First-principles data

PBEsol gives the (100) surface of IrPtGe2 (Pmn21) (9.1 Å film) a density of states within about 0.2 eV of the Fermi level of 0.512 states/eV per atom.

PBEsol gives a (001)-oriented surface of tetragonal Au (I4/mmm) (10.1 Å thick layer) (remark: doubtful) a density of states within about 0.2 eV of the Fermi level of 0.266 states/eV per atom.